Simulation summary

At the HSE06+D3 level, InGa$_3$Te$_3$S (P3m1) (-2% biaxial strain in the (0001) plane) shows a minimum optical phonon frequency ω$_{min}$ at the Γ point (imaginary modes negative) of 16.22 cm-1.
At the DFT (PBEsol) level, In5Al2Sb3As4 (R3m) shows a mean atomic volume of 29.3 Å³ per atom.
According to DD-RSH-CAM, AgAlS$_2$ (P3m1) (+0.75% biaxial strain in the (11-20) plane) has a calculated direct band gap of 3.099 eV. Experiment gives unstrained AgAlS2 (chalcopyrite, I-42d) a band gap of 3.13 eV.
According to MACE-MPA-0 (machine-learned potential), Y$_7$ScO$_4$ (C2) has a polycrystalline transverse sound velocity of 2.889 km/s and a Debye temperature (elastic) of 355.8 K.
At the DFT (PBEsol) level, EuAg$_2$Zn$_2$ (I4/mmm) shows a formation energy of -0.22 eV/atom.
According to SCAN, Ta$_2$Ti$_2$CN$_3$ (P3m1) has a near-Fermi-level density of states (DOS, window half-width ≈ 0.2 eV) of 0.355 states/eV per atom, a spin polarisation of the electronic states near the Fermi level of 31.41 % and a largest atomic spin magnetic moment of 0.682 Bohr magnetons.
According to DFT (PBEsol), LiTiNO (P-6m2) (remark: doubtful) has a mean high-frequency relative permittivity of 7.752 and a long-wavelength refractive index n$_∞$ averaged over polarisation directions of 2.784.
According to r2SCAN meta-GGA, Ni$_4$BP (P4/mmm) has a phonon-induced electrical resistivity parallel to the basal plane at 300 K of 10.56 μΩ·cm, a phonon-limited electrical resistivity ρ$_c$ at 300 K of 8.760 μΩ·cm, a dimensionless electron–phonon coupling λ$_{el}$-ph of 0.316 and a mean free path l$_e$ of conduction electrons at 300 K of 12.35 nm.